Simulation summary

rSCAN run on Al4Hf2Zr [No. 139] finished: ΔEf = -0.4 eV atom⁻¹
WC run on Au3CuRb4O8 [No. 8] finished: calculated minimum direct band gap = 0.639 eV